HSE06@PBE predicts that Zn4S3Te (#8) (-3% (001) biaxial strain, out-of-plane dimension fixed) has a calculated Eg^dir of 1.832 eV.
PBEsol gives La3Zn (Pm-3m) (remark: doubtful) an average electron speed at the Fermi level of 3.509 10⁵ m/s.
PET-OMat-S (machine-learned potential) predicts that Ti2Ta2Ir5Ni (#99) has an elastic stiffness coefficient c11 of 189.1 GPa, an elastic stiffness coefficient c12 of 299.1 GPa, an elastic stiffness coefficient c13 of 160.1 GPa, an elastic stiffness coefficient c33 of 407.8 GPa and an elastic stiffness coefficient c44 of 68.52 GPa.
r2SCAN predicts that NaAuC2N2 (#148) (under biaxial strain of -0.5% in the (0001) plane) has a V/N of 17.1 Å3/atom.
PBE gives FeCoMnNi (Pmmm) (+2% uniaxial strain along [100], other dimensions held) a density of states within about 0.2 eV of the Fermi energy of 1.364 states/eV per atom, an average electron speed at the Fermi level of 2.569 10⁵ m/s, a spin polarization near EF of 36.45 % and a largest single-site spin moment (m_max) of 1.746 Bohr magnetons.
PBE+U gives FeGeO3 clinopyroxene a largest single-site spin moment (m_max) of 3.750 Bohr magnetons.
CHGNet 0.3.0 (machine-learned potential) predicts that VWO5 (#107) (remark: without LO-TO splitting) has an ω_max(Γ) of 1010 cm-1.
SevenNet-0 (machine-learned potential) gives ZrTiSi4 (#12) an E_form of -0.61 eV atom⁻¹.
r2SCAN+D3(BJ) predicts that CdS (#186) has a static εr of 8.8. Experimentally, CdS (wurtzite, zincblende) has a static permittivity of 8.9 (300 K).
PBE predicts that MgCr2O4 (#36) (under uniaxial strain of +0.5% in the [001] direction) has a longest O bond length in the first coordination shell of 2.271 Å and a mean transverse normal strain of -0.116 %.
PBE+D3(BJ) gives Al2SeS (#187) an elastic stiffness coefficient c13 of 9.65 GPa, an elastic stiffness coefficient c33 of 37.75 GPa, an elastic stiffness coefficient c44 of 8.94 GPa and a VRH Poisson's ratio of 0.249.
PBEsol gives Pb3ZrTi2O9 (Pm) (+4.5% shear strain between [100] and [010]) a calculated VBM–CBM gap of 2.13 eV.